Crystal  Symmetry  Theory  DOS near E$_{F}$ (about ±0.2 eV) [states/eV per atom]  Voigt–Reuss–Hill shear modulus [GPa]  Aggregate Young's modulus Y (VRH) [GPa]  Polarization-averaged intraband plasma energy [eV]  Product of resistivity and electron mean free path, averaged over directions [10⁻¹⁶ Ω m²]  Poisson's ratio (Voigt–Reuss–Hill average)
Y$_{2}$Ir$_{2}$Li intermetallic  No. 71  GGA-PBEsol  0.424  37.75  100.4  4.096  17.86  0.329